formula & space group & method & remark & formation enthalpy [eV atom⁻¹] \\
\hline
TaAg2In & F-43m, cubic & DFT-LDA & - & 0.37 \\
Li2HgSe & Fm-3m, cubic & mBEEF & - & -0.74 \\
Cd2Hg3ZnS6 & Cm, monoclinic & r2SCAN+D4 & - & -0.58 \\
Cd5S2SeTe2 & R3m, rhombohedral & PET-OMat-S (machine-learned potential) & - & -0.53 \\
Cs2HgClBr3 & Immm, orthorhombic & PET-OMAD-S (machine-learned potential) & - & -1.40 \\
TiPt2 & Immm, orthorhombic & DFT (PBEsol) & - & -0.90 \\
CaSnTi2O6 & Amm2 & DFT-LDA & - & -3.06 \\
Ca2PtAuN & P4/mmm, tetragonal & DFT (PBEsol) & - & -0.77 \\
Li2BiAsO6 & C2 & HSE06 hybrid DFT & - & -1.37 \\
RbIrS2 & R-3m, rhombohedral & PET-OMAD-S (machine-learned potential) & - & -0.75 \\
YCuAu2 & P4/mmm, tetragonal & TM & - & -0.30 \\
Al4PAs3 & Amm2, orthorhombic & WC & - & -0.49 \\
HfCo3Al2 & P4/mmm, tetragonal & rVV10 & doubtful: it includes the strain energy of another functional's geometry & -0.49 \\
CaSiP2 & I-42d, tetragonal & DFT (PBEsol) & - & -0.69 \\
ZnCuSi & F-43m, cubic & SCAN+rVV10 & - & 0.11 \\
Ti3RhCo2 & P4/mmm & PET-OMat-S (machine-learned potential) & - & -0.51 \\
Ta3W2Nb & Cmm2, orthorhombic & HSE06 hybrid DFT & - & -0.02 \\
TiWRu2 & Cmcm, orthorhombic & r2SCAN meta-GGA & - & -0.31 \\
HfZrTiS6 & Cm, monoclinic & r2SCAN+D3(BJ) & - & -1.77 \\
LaZnAsO & R-3m, rhombohedral & r2SCAN meta-GGA & doubtful: it includes the strain energy of another functional's geometry & -2.09 \\
Sr2AuCuAs2 & P-6m2 & TM & - & -0.83 \\
HgSiSbH & P3m1, trigonal & rev-vdW-DF2 & - & 0.16 \\
PbMgSe2 & R3m, rhombohedral & MS-PBEl & doubtful: it includes the strain energy of another functional's geometry & -0.80 \\
TaNbV2C2 & P3m1, trigonal & DFT (PBEsol) & - & -0.52 \\